Within r2SCAN, a 2D sheet of WS$_2$ (tungsten(IV) sulfide) (+1% uniaxial strain along a shortest lattice vector) is found to have an electron affinity (EA) of 4.10 eV.
Within PBEsol, In$_2$AlP$_2$Sb (No. 156) is found to have a density of 4.629 g/cm3, an average nearest-neighbor distance ⟨d$_{NN}$⟩ of 2.506 Å, a cell length a of 4.195 Å, a unit cell dimension c of 10.36 Å and a P-site bond length averaged over the 4 nearest neighbours of 2.512 Å.
KEuAu$_2$As$_2$ (No. 164) was studied in PET-OMat-S (machine-learned potential), where its lowest q = 0 optical phonon frequency ν$_{opt}$ (minus sign if imaginary) equals 45.11 cm^-1.
InGaAlN$_3$ (No. 44) was studied in PBE, where its electron band mass equals 0.14 mₑ.